Simulation summary

A defect pair of a nitrogen-on-oxygen substitution and an aluminum-on-silicon substitution (N_O–Al_Si) in α-quartz SiO2 (lowest-energy structure taken separately for each charge) was studied in DD-r2SCAN (remark: not checked against measurements), where its relaxation volume (charge 0) equals 14.9 Å³.
Within DFT-r2SCAN, cleavage on the (211) plane of CuBe in Pm-3m (cut between atomic planes 1.09 Å apart, with Cu and Be outermost on both sides) is found to have a rigid separation energy (at a rigid opening of 0.15 Å) of 0.128 J/m², a rigid separation energy (at a rigid opening of 0.3 Å) of 0.428 J/m², a rigid separation energy (at a rigid opening of 0.45 Å) of 0.819 J/m², a rigid separation energy (at a rigid opening of 0.6 Å) of 1.248 J/m², a rigid separation energy (at a rigid opening of 0.8 Å) of 1.822 J/m² and a rigid separation energy (at a rigid opening of 1.05 Å) of 2.463 J/m².
the gas-phase reaction [AlH2Me]2 → 2 AlH2Me was studied in a collision-limit estimate on CCSD(T)//PBE0-D3(BJ) (remark: not checked against measurements), where its log10 of an upper bound on the high-pressure rate constant in s⁻¹ (200 °C) equals 2.9, its log10 of an upper bound on the high-pressure rate constant in s⁻¹ (300 °C) equals 5.6 and its log10 of an upper bound on the high-pressure rate constant in s⁻¹ (400 °C) equals 7.6.
The recoil ejection of H from the surface of β-Si3N4(0001) functionalized with 6.0 Si–H bonds per nm² and 6.0 NH per nm² (H knocked outward at 0° to the surface normal, starting 0.37 Å below the highest atom, 1 H-N bond to the substrate, 1.50 nm² supercell at 0 K) was studied in r2SCAN+rVV10 on r2SCAN geometries (remark: not checked against measurements), where its frozen-atom removal energy (to take neutral H far away with every atom frozen) equals 4.85 eV.
Within optB88-vdW//rev-vdW-DF2, CH3CH2CHC* → CH3CHCHC* + H*, Al/Cu-terminated θ-CuAl2(101) (remark: not checked against measurements) is found to have a reaction energy (each species adsorbed separately) of 0.35 eV.
Within RPBE//rev-vdW-DF2, CH3OH* → CH3* + OH* on the Mo(110) surface with 2.3 (EtCp) nm⁻² preadsorbed (slab cell with a surface area of 1.75 nm²) (remark: the reactant is unbound in this method, so this means little) is found to have an activation barrier from the adsorbed reactant of 1.50 eV.
a 5-atom Sb cluster on hydroxylated monoclinic HfO2(-111), with 2.3 terminal OH and 2.3 bridging OH per nm² (lowest form found, unreacted with the surface) was studied in rev-vdW-DF2 (remark: the same calculation in r2SCAN+rVV10 missed its lab check), where its binding energy per atom against isolated adatoms (positive if bound) equals 1.51 eV, its energy to detach one atom as an isolated adatom equals 1.00 eV, its binding energy per atom against free atoms (positive if bound) equals 2.46 eV and its energy to split into adsorbed clusters of 3 and 2 atoms equals 1.29 eV.
An interstitial vanadium atom in orthorhombic TiSi2 in Cmcm was studied in RPBE on r2SCAN geometries (remark: not checked against measurements), where its solution energy (against bulk V) equals 2.46 eV.